[HSE] Cd2SeTe (100) (P4/nmm, tetragonal), 8.3 Å film: calculated lowest direct bandgap = 1.711 eV
[GGA-PBEsol] CdCu4Ge2Se8Zn (Amm2, orthorhombic): heat of formation = -0.3 eV atom⁻¹
[HISS] Cr3Ge (Pm-3n): density of electronic states g(E) within roughly 0.4 eV on either side of the Fermi level = 0.503 states/eV per atom
[optB86b-vdW] A15 SnTa3, Bi_Ta defect, 1 in 24: density of electronic states g(E) within roughly 0.4 eV on either side of the Fermi level = 0.790 states/eV per atom